According to PET-MAD-S 1.6 (machine-learned potential), the (110) face of ThGe$_2$ (I4$_1$/amd, #141) (5.7 Å thin film) has a surface formation energy of 0.8 J m⁻².
At the DFT-PBE level, Al6As5P (P31m) shows a V/N of 23 Å³ per atom.